- CaPt3O6 (Cmmm): hybrid DFT (HSE06) computed VBM–CBM gap 1.1 eV
- KMgSb (P4/nmm): DD-r²SCANH with spin-orbit coupling computed VBM–CBM gap 2.2 eV